{"compound": "Sm₂CF₂", "space_group": "P3̄m1, no. 164", "method": "r2SCAN meta-GGA", "average Bader charge of Sm [e]": 1.93, "average Bader charge of C [e]": -2.16, "average Bader charge of F [e]": -0.85}
{"compound": "Cu₃PtLa₂Ge₄", "space_group": "P4̄m2, no. 115", "method": "r2SCAN meta-GGA", "shear modulus of elasticity [GPa]": 45.6, "Young's modulus of elasticity [GPa]": 120, "ν": 0.31, "crystallographic density D_x [g/cc]": 8.58, "inverse volume compressibility [GPa]": 108, "A^U": 0.21}